DFT results

compound & system & method & remark & result \\
\hline
trimethylsilylated α-cristobalite SiO₂(101) (2.4 OSiMe3/nm², 2.4 OH/nm²) & F atom (bonded to B; one of 3 alike) of intact adsorbed BF3, coverage 0.61 per nm² & HSE06 ΔSCF on r2SCAN+rVV10 geometries & not checked against measurements; one of several forms of this termination & F 1s BE shift (reference: F attached to B in BF₃ vapor) -3.26 eV \\
pristine Cu(111) & F atom (bonded to 2 Cu of the surface) of intact adsorbed IF5, coverage 1.14 per nm² & RPBE ΔSCF on r2SCAN+rVV10 geometries & not checked against measurements; partly dissociated, with a bond stretched by over 18% & F 1s BE shift (adsorbate-free surface's work function added, ref. I-bound F in IF₅ gas, 1.89 Å from its non-H neighbor) -5.03 eV \\
monoclinic ZrO₂ & F_O-Al_Zr pair, charge 0, on the O site with 3 Zr at 2.05 to 2.16 Å, atom: F with 2 Zr at 2.20 to 2.27 Å, 1 Al at 2.36 Å and 5 O at 2.61 to 2.80 Å, part of the defect & HSE06 ΔSCF on r2SCAN geometries & such values missed their lab check, which had only other elements & F 1s core-level shift with respect to F_O in the +1 charge state -1.07 eV \\
pristine Ir(111) & F atom (bonded to C; one of 2 alike) of intact adsorbed CF2, coverage 0.98 per nm² & r2SCAN ΔSCF on r2SCAN+rVV10 geometries & not checked against measurements & chemical shift of the fluorine 1s binding energy relative to fluorine bonded to carbon in CF₂ vapour, corrected by adding the work function of the adsorbate-free surface -4.61 eV; F 1s BE shift, initial-state part (adsorbate-free surface WF added, reference: F bonded to C in gas-phase CF₂) -1.00 eV; electronic relaxation part of the work-function-corrected fluorine 1s XPS shift vs. F attached to C in CF₂ vapour (Φ of the adsorbate-free surface added) -3.61 eV \\
bixbyite In₂O₃ & Ga_In-F_O pair, charge +1, on the In site with 6 O at 2.13 to 2.23 Å, atom: F with 3 In at 2.18 to 2.28 Å, 1 Ga at 2.66 Å and 4 O at 2.71 to 2.80 Å, part of the defect & PBEsol ΔSCF on r2SCAN geometries & such values missed their lab check, which had only other elements & F 1s core-level shift with respect to F_O in the +1 charge state -0.20 eV \\
monoclinic HfO₂ & Fᵢ-S_O pair, charge +1, on the O site with 3 Hf at 2.04 to 2.14 Å, atom: F with 3 Hf at 2.16 to 2.44 Å, 5 O at 2.36 to 2.75 Å and 1 S at 2.58 Å, part of the defect & PBEsol ΔSCF on r2SCAN geometries & such values missed their lab check, which had only other elements & F 1s core-level shift with respect to F_O in the +1 charge state -1.28 eV \\
bare (100)-oriented silicon surface with asymmetric dimers in a primitive (2×2) pattern & F atom (bonded to C; one of 3 alike) of intact adsorbed CF3COOH, coverage 0.85 per nm² & r2SCAN ΔSCF on r2SCAN+rVV10 geometries & not checked against measurements; at best metastable, as a reacted form is lower & F 1s BE shift (reference: F attached to C in CF₃COOH vapor) -1.79 eV; initial-state contribution to the fluorine 1s chemical shift from fluorine bonded to carbon in CF₃COOH vapour -0.24 eV; screening term in ΔEB(F 1s) relative to C-bound F in CF₃COOH(g) -1.55 eV \\
pristine Mo(110) & F atom (bonded to Hf) of intact adsorbed HfF4, coverage 0.89 per nm² & RPBE ΔSCF on r2SCAN+rVV10 geometries & not checked against measurements & chemical shift of the fluorine 1s binding energy relative to fluorine bonded to hafnium in HfF₄ vapour, corrected by adding the work function of the adsorbate-free surface -3.35 eV \\
β-Si3N4(0001) with 6.0 NH2 and 6.0 NH per nm² & F atom (in F5H5HfN3W; bonded to W; accepting an H bond from N; one of 3 alike) of the adsorbed product of the step Hf-N-H* + WF6 → Hf-N-WF5* + HF (earlier: HfCl4 binds at N-H and loses Cl as HCl, then NH3 replaces the grafted group's Cl with NH2, releasing HCl (three times)), coverage 0.67 per nm² & r2SCAN ΔSCF on r2SCAN+rVV10 geometries & not checked against measurements; the product may have lower forms & F 1s BE shift (reference: F attached to W in WF₆ vapor) -4.35 eV; initial-state contribution to the fluorine 1s chemical shift from fluorine bonded to tungsten in WF₆ vapour -3.29 eV; screening term in ΔEB(F 1s) relative to W-bound F in WF₆(g) -1.06 eV \\
Si0.5Ge0.5(100)-(2×1), with one H on each dimer atom & F atom (in F4S, which has no bond to the surface; bonded to S; F-S 1.69 Å; one of 2 alike) of reacted SF6 (split into F4S (with no bond to the surface) and 2 × F (on Si)), coverage 0.82 per nm² & HSE06 ΔSCF on r2SCAN+rVV10 geometries & not checked against measurements; one random arrangement of the alloy; other products may be lower; less sure, as electrons probably drifted into a level that the hole pulls down & F 1s BE shift (reference: F attached to S in SF₆ vapor) -4.34 eV \\
a-Al₂O₃ functionalized with OH at 7.2 groups/nm² & F atom (bonded to Si; F-Si 1.63 Å) of intact adsorbed SiF4, coverage 0.90 per nm² & PBEsol ΔSCF on r2SCAN+rVV10 geometries & not checked against measurements; one small patch, and a learned potential made the glass; the surface is metastable, as it has a lower form; a bond of the surface opens & F 1s BE shift (reference: F attached to Si in SiF₄ vapor) -3.33 eV \\
Ru(0001)-(2×2) with 0.25 ML of O in hcp sites & F atom (bonded to Ru of the surface) of adsorbed atomic F, coverage 0.99 per nm² & PBEsol ΔSCF on r2SCAN+rVV10 geometries & not checked against measurements & chemical shift of the fluorine 1s binding energy relative to fluorine bonded to hydrogen in HF vapour, corrected by adding the work function of the adsorbate-free surface -6.84 eV \\
clean Si-Co-Si trilayer-terminated CoSi₂(111) & F atom (bonded to Si of the surface; one of 2 alike) of reacted MoF6 (split into F4Mo (on Co and Si) and 2 × F (on Si)), coverage 0.91 per nm² & RPBE ΔSCF on r2SCAN+rVV10 geometries & not checked against measurements; other products may be lower & chemical shift of the fluorine 1s binding energy relative to fluorine bonded to molybdenum in MoF₆ vapour, corrected by adding the work function of the adsorbate-free surface -3.15 eV \\
α-GaN & Fᵢ-P_N pair, charge +3, atom: F with 3 Ga at 1.93 to 2.21 Å and 1 P at 2.44 Å, part of the defect & r2SCAN ΔSCF & such values missed their lab check, which had only other elements & F 1s core-level shift with respect to F_N in the +2 charge state -0.57 eV; initial-state term of ΔEB(F 1s) (reference: F on the N site, defect charge +2) -0.69 eV; final-state screening term in ΔEB(F 1s) relative to F_N(q = +2) 0.12 eV \\
clean NiSi(010) (Pnma setting, b the shortest axis) & F atom (bonded to Si of the surface; one of 2 alike) of reacted XeF2 (split into Xe (on Ni) and 2 × F (on Si)), coverage 0.89 per nm² & r2SCAN ΔSCF on r2SCAN+rVV10 geometries & not checked against measurements; the thin slab distorts; the surface is metastable, as it has a lower form; other products may be lower & chemical shift of the fluorine 1s binding energy relative to fluorine bonded to xenon in XeF₂ vapour, corrected by adding the work function of the adsorbate-free surface -1.57 eV; F 1s BE shift, initial-state part (adsorbate-free surface WF added, reference: F bonded to Xe in gas-phase XeF₂) 0.23 eV; electronic relaxation part of the work-function-corrected fluorine 1s XPS shift vs. F attached to Xe in XeF₂ vapour (Φ of the adsorbate-free surface added) -1.80 eV \\
bare RuAl(110) surface & F atom (bonded to B, and to Ru of the surface; one of 2 alike) of intact adsorbed BF3, coverage 1.00 per nm² & RPBE ΔSCF on r2SCAN+rVV10 geometries & not checked against measurements & chemical shift of the fluorine 1s binding energy relative to fluorine bonded to boron in BF₃ vapour, corrected by adding the work function of the adsorbate-free surface -4.33 eV \\